formula  space group  case  functional  remark  result
zircon-type hafnium orthosilicate  -  Al atom occupying a Si lattice site next to a F atom occupying an O lattice site (Al_Si–F_O), charge +1, spin 1/2, about C1 symmetry, nucleus: O with 1 Al at 1.79 Å and 2 Hf at 2.20 to 2.36 Å, with the most spin  r²SCAN on HSE06 geometries  -  nuclear quadrupole coupling constant of ¹⁷O -10.1 MHz; atomic spin population (Voronoi partitioning) 0.626 electrons
Mo(110) (clean)  -  band of the symmetric Mo-Cl stretch of Cl bonded to two Mo (one mode per cell) at the reacting site after the step MoCl5 → MoCl4* + Cl*, 1.1 nm² cell  GGA-PBEsol  the product may have lower forms  mean bond length ⟨r⟩ of the stretching bonds 2.413 Å
amorphous In-Ga-Zn-O (In:Ga:Zn = 3:1:1)  -  In atom (bonded to 6 O at 2.09 to 2.37 Å) (the higher in coupling of 2 such), defect-free, quenched sample 6  LAK on r²SCAN geometries  such values missed their lab check, which had only other elements; a learned potential made the glass  ¹¹⁵In NQCC (C_Q) 218 MHz
F/H-terminated GaN(10-10) (F on every top Ga, H on every top N) in which 6.1 N nm⁻² have each been exchanged for 3 F  -  0.99 nm² cell  RPBE//r²SCAN+rVV10  -  shift of the vacuum level from the unmodified surface, relative to the potential deep in the slab 0.31 eV
alpha-cristobalite SiO2 (101) surface carrying 4.9 × 10¹⁴ single silanols/cm²  -  band of the antisymmetric Mo-Cl stretch of Cl bonded to Mo (mixed with the skeletal bend at Mo bonded to two Cl, N and two O; one mode per cell) at the reacting site after the step O-MoOCl3* + NH3 → O-MoOCl2(NH2)* + HCl (earlier: MoOCl4 binds at O-H and loses Cl as HCl), 1.6 nm² cell  GGA-PBEsol  not checked against measurements; the product may have lower forms; less sure, as it couples to atoms that were held; rough, from few k-points  infrared band strength per cell, summed over the two in-plane axes 34 km/mol
thermal ALD of Ti5Si3 on Si/Ti-terminated Ti5Si3(0001) using Ti(CH3)Cl3 and then SiH4  -  doses: 10 Pa for 2 s then 100 Pa for 10 s, with 5 s purges  a mean-field microkinetic model on RPBE//rev-vdW-DF2 (worse than guessing on published processes)  this model missed its lab check; growth from the precursor alone may be false; the model has no sink for the precursor's carbon, so any that stays limits growth; no sign that the precursor is stable; saturation is unsure, as dense layers rebuild the surface  maximum ALD window temperature in a 50–400 °C scan 225 °C
Br loss from MoBr4* to give MoBr3* and Br* on the Si-terminated (112) facet of tetragonal-phase MoSi2 already covered by 6.5 Br adatoms per nm²  -  1.24 nm² cell  r²SCAN+rVV10//rev-vdW-DF2  the same calculation in rev-vdW-DF2 missed its lab check on clean surfaces' barriers; the layer has a lower arrangement that the search missed; the saddle has no imaginary mode on a rigid slab; the surface itself rearranges; the layer rearranges into a higher form than its reference, and a lower one may exist; getting through the layer probably has a higher barrier  transition-state energy relative to the gas-phase reactant 1.49 eV
cubic In3AlAs4  P-43m, No. 215  Pd atom occupying an Al lattice site (Pd_Al), an ordered alloy  r²SCAN+rVV10 with HSE06 band edges  a charge may not be stable  most positive stable charge 2 e